r²SCAN+rVV10 gives Li$_{2}$CdSiSe$_{4}$ (Pmn2$_{1}$) a net magnetic moment μ of 0.00 μB/atom.